Computed values

We ran CCSD(T)//PBE0-D3(BJ) on the gas-phase reaction SiH3(OEt) → SiH3(OH) + C2H4 (remark: not checked against measurements) and found that its HTS − H_reactants at 298 K, single step is 266.8 kJ mol⁻¹.
When F_Zr in ZrSi2(021) (Si-terminated, site depth 4.3 Å) (axes c < a < b, F relaxes off the site) is calculated with RPBE on rescaled rev-vdW-DF2 geometries (remark: the same calculation in rev-vdW-DF2 missed its lab check on pure metals), the incorporation energy of F in place of Zr (F supplied by gaseous HF minus ½ H2, displaced atom going to crystalline Zr) is 5.00 eV and the energy of the impurity at this site relative to the same kind of site 4.6 Å deep (negative means more stable here) is 0.23 eV.
When interstitial Ni (Ni_i) in zincite (zinc oxide) is calculated with HSE06 hybrid DFT (remark: a lower state may be missing; this method missed its lab check on levels), the zero-phonon line for hole capture in charge state +1 is 2.30 eV, the relaxation energy for hole capture in charge state +1 is 2.23 eV, the ⟨ħω⟩ (h⁺ capture, initial q = +1) is 26 meV, the HR factor S, lower limit (h⁺ capture, charge state +1) is 85.8 and the classical barrier for nonradiative hole capture in charge state +1 is 0.00 eV.
We ran optB88-vdW//rev-vdW-DF2 on the formation of surface-bound Al(Me-amd) and N(CH3)2 species from adsorbed Al(N(CH3)2)(Me-amd) on the Al/Ni-terminated NiAl(110) facet (Me-amd: N,N'-dimethylacetamidinate) (remark: the same calculation in rev-vdW-DF2 missed its lab check) and found that its ETS − EIS, with the adsorbed reactant as initial state is 1.09 eV.
We ran r2SCAN on HSE06 geometries on a N–H defect pair (N_O–H_i) in alpha-quartz silica (charge -1, spin 1/2, about C1 symmetry, nucleus: N with 1 H at 1.08 Å and 2 Si at 1.67 Å, part of the defect, 1.08 Å from the atom with the most spin) (remark: this charge is never the stable one) and found that its e²Qq/h (¹⁴N) is -2.75 MHz and its net spin within the atom's Voronoi cell is 0.084 electrons.
When CNH2* → NH2* + C* on C/Rh(111) (C precoverage = 4.0 nm⁻²) (1.01 nm² of surface per periodic cell) is calculated with harmonic transition-state theory on rev-vdW-DF2 (remark: this method missed its lab check on clean surfaces' barriers; the layer rearranges into a higher form than its reference, and a lower one may exist), the decadic logarithm of the forward rate coefficient in s⁻¹ at 200 °C is -8.3, the decadic logarithm of the forward rate coefficient in s⁻¹ at 300 °C is -4.7, the decadic logarithm of the forward rate coefficient in s⁻¹ at 400 °C is -2.2 and the base-10 logarithm of the per-site reverse rate constant in s⁻¹ at 300 °C and unit coverages is 4.2.
We ran B3LYP-D4/C-PCM with no outer waters on In(NO3)2(H2O)4⁺ (aq) (octahedral, singlet, ligand bound by 2 O; ligand, in any protonation state: nitrate) and found that its highest harmonic frequency is 3782 1/cm.
We ran r2SCAN meta-GGA on interstitial H in HfZrO4 (Pc) (polar orthorhombic phase, Hf and Zr in alternate (001) planes, charge +1, atom: Zr with 7 O at 2.02 to 2.32 Å, 4.3 Å from the defect) and found that its Zr Bader charge q (ground state) is 2.67 e and its Zr Bader charge variation ΔQ with respect to the perfect lattice is 0.00 e.
We ran PBE0-D3(BJ) on the gas-phase reaction TeHEt → TeH2 + C2H4 (remark: not checked against measurements) and found that its enthalpy change of the reaction at 298 K is 108.0 kJ mol⁻¹ and its entropy change of the reaction at 298 K and 1 bar is 132 J/(mol K).
When Fe single atom on a free-standing 1H-WS2 monolayer with a single O-for-S substitution in the top S layer is calculated with r2SCAN+rVV10 (remark: not checked against measurements; assumes that the spin changes freely), the penetration barrier from above, relative to the landing site is 3.21 eV and the permeation barrier through the sheet from the lower side, relative to the adsorption site where the atom lands is 3.30 eV.
When the (-111) surface of monoclinic ZrO2, bare at first, then loaded with 5.3 HF per nm² (simulation cell with a 1.33 nm² cross-section parallel to the surface) is calculated with r2SCAN+rVV10 (remark: a rebuilt layer, which a real surface needn't reach; from a provisional projection), the arithmetic mean of the F-Zr ICOHP over added F atoms bonded to 2 Zr is -3.29 eV and the ICOBI-derived mean bond order of F–Zr bonds formed by added F having 2 Zr in the first coordination shell is 0.36.
When H2O adsorbed on chlorinated α-Al2O3(0001), with 5.1 terminal Cl and 5.1 bridging OH per nm² (coverage 0.73 per nm², intact) is calculated with r2SCAN+rVV10, the net Bader charge of the adsorbate is -0.03 e and the vacuum level shift ΔE_vac due to adsorption is -0.51 eV.
We ran DD-r2SCAN on technetium on the hafnium site in m-hafnium oxide (total spin moment of 1 μB in the -4 charge state and 0 μB in the -5 charge state) (remark: one charge is never the lowest (negative U)) and found that its generalized coordinate change ΔQ, charge states -4/-5 is 2.39 amu^½ Å and its largest single-atom relaxation between charge states -4 and -5 is 0.13 Å.
We ran BEEF-vdW on rev-vdW-DF2 geometries on an ordered monolayer of the alcohol C10H5F17O (R-OH → RO* + H*, R = 1H,1H,2H,2H-perfluorodecyl, H* on a surface anion) on WO3(001) (monoclinic, clean surface) (2-molecule cell, 3.69 molecules/nm²) (remark: not checked against measurements; protons moved, so the layer isn't quite the equation's product) and found that its average reaction energy per adsorbate (uncoated surface and gas as reference, negative = favourable) is -1.72 eV.
We ran LAK on r2SCAN geometries on an O atom (bonded to 1 In, 1 Ga and 2 Zn; 2.96 Å from the defect) at an O vacancy holding one H (charge +1; as H on metal; the missing O was bonded to 2 In, 1 Ga and 1 Zn; nearest metals Ga at 1.6 Å, Zn at 2.0 Å, In at 2.2 Å, In at 2.6 Å and Zn at 3.3 Å) in a-InGaZnO4 (cooling rate 3 K/ps) (remark: such values missed their lab check; a learned potential made the glass) and found that its ¹⁷O QCC (C_Q) is 1.87 MHz.
We ran GGA-PBEsol on TiO2 (anatase, 8 f.u.) with Ti partially replaced by 1 Pb and 2 Ta (minimum-energy configuration among those examined, symmetry P2, at zero applied stress, ideal anatase axes ordered a ≤ b) (remark: not checked against measurements) and found that its length of lattice vector a is 3.812 Å, its unit-cell dimension b is 3.812 Å, its c-axis lattice constant is 10.802 Å, its volume per f.u. is 39.23 Å^3 and its maximum deviation of the cell angles from 90° is 0.6 degrees.
We ran CCSD(T)//ωB97X-D3(BJ) on the gas-phase dissociative electron attachment e⁻ + YCl2(OEt) → YCl2⁻ + OEt (remark: not checked against measurements; a structure keeps a stray imaginary mode) and found that its thermodynamic threshold (T = 0 K) is 3.52 eV.
When an O vacancy holding one H in amorphous In-Zn oxide (In:Zn = 1:3) (defect charge -1, H lying 2.47 Å from the closest O and bound to Zn at 1.62 and 1.87 Å and to In at 2.32 Å) is calculated with r2SCAN meta-GGA (remark: a learned potential made the glass; this method's wavenumbers just missed their lab check), the harmonic ν_max of H is 1643 1/cm and the net atomic charge of H from Bader analysis is -0.49 e.
We ran TASK on r2SCAN geometries on 4H-SiC (P63mc) with As on 2.78% of the C sites (1.3×10²¹ cm⁻³) (periodic array of neutral dopants, site beside 4 Si (hexagonal), at the undoped r2SCAN lattice, site symmetry 3m, no spin-orbit coupling) (remark: not checked against measurements; another form is close in energy, and other methods may prefer it) and found that its Fermi energy measured from the bottom of the conduction band for rigid filling of the undoped host bands with as many electrons is 0.431 eV and its DOS at the Fermi level in the rigid-band approximation (undoped host, same electron density) is 7.2e+21 per eV per cm³.
We ran DD-RSH-CAM on substitutional As on the Y site (As_Y) in YAl3N4 (Cm) (ordered phase of the alloy) and found that its nearest-neighbour distance dNN of As (neighbour: N), charge +2 is 1.78 Å, its Δr(As) from the lattice site, q = +2 is 0.04 Å, its nearest-neighbour distance dNN of As (neighbour: N), charge 0 is 1.84 Å and its Δr(As) from the lattice site, q = 0 is 0.11 Å.
When polar orthorhombic (Pca21) HfO2 with Ce on 6.25% of the cation sites ((111) film at -2% biaxial strain, one quasi-random Hf30Ce2O64 cell, uniform polarization reversal through the tetragonal structure) is calculated with DFT-LDA (remark: not checked against measurements; the tetragonal structure is distorted), the ferroelectric switching energy barrier is 61.4 meV per formula unit, the energy of the polarization-reversed state with respect to the starting state, for a fixed dopant arrangement is 9.0 meV per formula unit and the spontaneous polarisation along c, taken as half the switched charge is 57.7 μC/cm².
We ran HSE06 hybrid DFT on a vacancy–F defect pair (v_Si–F_i) in silicon-I (lowest formation energy configuration for each q) (remark: the spin is unsure; it may have changed its form; a charge isn't stable at this strain) and found that its charge transition level ε(0/-1) relative to the VBM at -2% biaxial strain in the (001) plane, most favorable defect orientation is 1.086 eV.
When a Zn atom (bonded to 4 O at 1.90 to 2.02 Å) in amorphous 3:1:2 indium-gallium-zinc oxide (quenched, defect-free, sample ID 2) is calculated with HSE06 on r2SCAN geometries (remark: such values missed their lab check; a learned potential made the glass; the sign means little, as η is near 1), the ⁶⁷Zn quadrupole coupling constant (C_Q) is -14.9 MHz.
When the gas-phase reaction Ru(EtCp)2 + Si(OH)(NH2)3 → Ru(OSi(NH2)3)(EtCp) + EtCpH (second reactant: a molecular model of a silanol on nitride; surface modeled: silicon nitride; EtCpH: 1-ethylcyclopentadiene) is calculated with ωB97M-V//ωB97X-D3(BJ) (remark: not checked against measurements; the new group bends back onto the metal, which a surface may not allow), the ΔH of reaction at 298 K is 199.8 kJ mol⁻¹, the reaction Gibbs energy ΔrG at 100 °C and 1 bar is 194.2 kJ mol⁻¹, the reaction Gibbs energy ΔrG at 200 °C and 1 bar is 193.3 kJ mol⁻¹, the reaction Gibbs energy ΔrG at 300 °C and 1 bar is 192.7 kJ mol⁻¹ and the reaction Gibbs energy ΔrG at 400 °C and 1 bar is 192.3 kJ mol⁻¹.
When a pair of neutral Cu and Rb atoms in vacuum (lowest electronic state located, positive if the negative end points away from Rb) is calculated with scalar-relativistic r2SCAN, the dipole moment at a separation of 2 Å is 6.44 D, the dipole moment at a separation of 2.2 Å is 6.76 D and the dipole moment at a separation of 2.4 Å is 7.18 D.
When gaseous VI2⁺ (triplet, cation of: vanadium diiodide) is calculated with ωB97M-V//ωB97X-D3(BJ), the relative electronic energy of the quintet state (triplet = 0) is 0.28 eV.
When SiCl on Ni(111) is calculated with rev-vdW-DF2 (remark: this method missed its lab check), the E_f [SiH4(g)/HCl(g)/H2(g) reference] is -2.25 eV.
We ran r2SCAN meta-GGA on a Ga atom (bonded to 4 O; 3.73 Å from the defect) at interstitial H (charge +1; as a hydroxyl; nearest metals In at 2.4 Å, In at 2.8 Å, Zn at 2.8 Å, In at 2.8 Å and In at 2.9 Å) in amorphous 3:1:1 indium-gallium-zinc oxide (remark: such values missed their lab check; a learned potential made the glass) and found that its NQCC C_Q for Ga-71 is 19.9 MHz and its quadrupolar asymmetry is 0.50.
We ran ωB97M-V//ωB97X-D3(BJ) on the dissociation of MnH(CO)2⁻ into Mn(CO)2 and H⁻ in the gas phase (remark: not checked against measurements; spin-contaminated) and found that its energy change on dissociation at 0 K is 3.22 eV.
We ran r2SCAN + Boltzmann transport with a constant mean free path on Nb4NiSi (P4/mcc) (structure optimized with r2SCAN) (remark: this method missed its lab check; so anisotropic that a polycrystal's value can lie far from the mean) and found that its apparent carrier conc. n_Hall at 295 K (from magnitude of avg. RH) is 1.83 ×10²² cm⁻³ and its carrier Hall mobility normalised to a mean free path of 1 nm at 295 K is 2.13 cm² V⁻¹ s⁻¹.
We ran rev-vdW-DF2 on the surface reaction Al(C2H5)Cl_ads → Al(C2H5)_ads + Cl_ads on CoAl(110), Al/Co termination and found that its dTS(Al-Cl), breaking bond is 2.62 Å, its magnitude of the TS imaginary frequency with the slab atoms held fixed is 67 1/cm, its total net Bader charge of the adsorbed species in the TS geometry is 0.32 e and its ZPE correction to Ea,fwd is 0.00 eV.
We ran r2SCAN meta-GGA on H_i at the SiO2/GaN interface for both polarities of GaN (3.6 Å into the amorphous SiO2 from interface 2, the N face, (000-1), of GaN against SiO2, bonded to 1 O at charge +1, bonded to 1 Ga at charge -1, Fermi level at the VBM of GaN, against H2 molecules) (remark: one site in one model; includes a wider rearrangement of the stack; not checked against measurements) and found that its defect formation energy in charge state -1 is 2.73 eV.